Computed values

| Compound | Symmetry | Case | Method | Remark | Result |
|---|---|---|---|---|---|
| (110)-oriented tetragonal MnFe$_2$CoNi$_2$ surface | No. 123 | 3.4-Å-thick slab | DFT-PBEsol | - | average nearest-neighbor distance 2.397 Å; separation of the film's two opposite outermost atomic planes 2.075 Å; closest atom–atom distance 2.341 Å |
| (110)-oriented tetragonal TaNbCrRu surface | No. 99 | 8.7-Å-thick slab | hybrid DFT (HSE06) | - | calculated energy band gap 0.00 eV |
| monoclinic PbSn$_4$Te$_5$ | No. 12 | Sb substituting for Sn (site 2 of 2), on 1 of 12 sublattice sites | DFT (r2SCAN) | doubtful: it includes the strain energy of another functional's geometry | substitution energy E$_{sub}$ 1.05 eV |
| MgTiO3 | P-1 | (100) surface, 10.0 Å film | PBEsol+U | - | electron affinity χ 1.49 eV |
| monoclinic Pb$_2$OClI | No. 12 | F substituting for O, on 1 of 6 sublattice sites | SevenNet-0 (machine-learned potential) | - | substitution energy E$_{sub}$ -1.00 eV |
| (100)-oriented orthorhombic KCaClBr$_2$ surface | No. 63 | 8.4-Å-thick slab | hybrid DFT (HSE06) | - | electron affinity χ 2.06 eV |
| rhombohedral CrTa$_2$NbC$_4$ | No. 160 | Zr substituting for Nb, on 1 of 4 sublattice sites | hybrid DFT (HSE06) | - | N(E) within ~0.4 eV of E$_F$ 0.226 states/eV per atom; DOS spin polarization near E$_F$ -3.56 %; net spin magnetization integrated over the cell 9.975 μ_B; maximum spin magnetic moment on a single atom 2.502 μ_B |
| tetragonal CsKPdH$_4$ | No. 119 | - | DFT (r2SCAN) | - | lattice parameter a 6.136 Å; unit-cell edge length c 8.239 Å |
| orthorhombic Ba$_7$Al$_4$Ge$_9$ | No. 42 | neutral Ge vacancy defect (site 3 of 5), 40 atoms per supercell | HISS | - | N(E) within ~0.4 eV of E$_F$ 0.258 states/eV per atom |
| tetragonal TaRh$_2$Al | No. 139 | - | DFT-PBEsol | - | elastic Debye temperature θ$_D$ 360.3 K |
| orthorhombic Hf$_4$Ti$_2$SiGe$_3$ | No. 38 | - | DFT (r2SCAN) | - | calculated energy band gap 0.00 eV |
| In2SnO5 | Cmcm | - | DFT-PBEsol | - | lowest q = 0 optical phonon frequency ν$_{opt}$ (minus sign if imaginary) 84.17 cm-1 |
| (001)-oriented orthorhombic YNiIn$_2$ surface | No. 63 | 14.5-Å-thick slab | PET-OMat-S (machine-learned potential) | - | E$_{surf}$ 1.15 J/m2 |
| PdSe (palladium(II) selenide) | - | slab cut parallel to the (11$\bar{2}$0) plane, ~11 Å thick, outermost Se replaced by Te | optB88-vdW | - | electron work function 4.93 eV |
| tetragonal ordered Ge$_{0.5}$Si$_{0.5}$O$_2$ | No. 82 | Ga substituting for Ge, on 1 of 5 sublattice sites | DD-RSH-CAM | - | net spin magnetization integrated over the cell 1 μ_B; maximum spin magnetic moment on a single atom 0.238 μ_B |
| rhombohedral MgI$_2$ (magnesium iodide) | No. 166 | isolated sheet, 1-layer slab | HISS | - | electron affinity χ 2.36 eV |
| orthorhombic AgHS | No. 39 | - | HSE06+D3 | - | volume 19.1 Å³/atom |
| In7PAsSb5 | P1 | - | hybrid DFT (HSE06) | - | calculated gap between the highest occupied and lowest unoccupied levels 0.171 eV |
| rhombohedral La$_2$GeI$_2$ | No. 166 | isolated sheet, 2 monolayers | r²SCAN+D3(BJ)-ATM | - | electron affinity χ 4.42 eV |
| (10$\bar{1}$0)-oriented rhombohedral Y$_4$AuCu$_2$Zn surface | No. 166 | 5.7-Å-thick slab | BLYP | - | electron work function 2.13 eV |
| tetragonal IrRh$_2$Ni$_2$Al$_5$ | No. 123 | - | DFT (r2SCAN) | - | calculated energy band gap 0.00 eV |
| C40 NbSi2 | P6222 | Sc substituting for Nb, 11.1% Sc | DFT (LDA) | - | N(E) within ~0.4 eV of E$_F$ 0.297 states/eV per atom |
| SnPS3 | R-3 | sheet, 2 layers | rev-vdW-DF2 | - | electron affinity χ 4.30 eV |
| (100)-oriented tetragonal KAg$_2$SbSe$_4$ surface | No. 121 | 14.0-Å-thick slab | hybrid DFT (HSE06) | doubtful: the cells may differ in a second way, such as a distortion that only some of them made, so their differences needn't come from the stated change | calculated direct band gap 1.474 eV |